| Crystal | Space group | Method | Result |
|---|---|---|---|
| Sc4GaO(021) | Cmcm | r2SCAN | E_surf 1.25 J m-2 |
| stillwellite-type LaSiBO5 | P3_1 | HSE06 | κ_lat (a axis, 300 K, HSE06 BTE) 3.41 W/m-K; b-axis lattice thermal conductivity at 300 K (HSE06, phonon BTE) 3.41 W/m-K; phonon thermal conductivity along c at 300 K from Boltzmann transport calculations with the HSE06 hybrid functional 5.75 W/m-K; Λ50 at 300 K (phonon BTE, HSE06) 43.3 nm; mean lattice contribution to the thermal conductivity at 300 K with all elements monoisotopic (Boltzmann equation, HSE06) 4.22 W/m-K; 4ph share of the total scattering rate of heat-carrying phonons at 300 K (HSE06 phonon BTE) 4.6 % |
| arsenopyrite-type RuSbTe | - | r2SCAN's bands fitted to HSE06's (with spin-orbit coupling) | HSE06 band gap of the underlying bands, including spin–orbit coupling 1.07 eV |
| Cu2HgGeTe3S | Cm | r2SCAN+rVV10 | density 6.54 g/cm³; formation energy with respect to competing phases 36 meV per atom; atomisation energy per atom 3.12 eV per atom |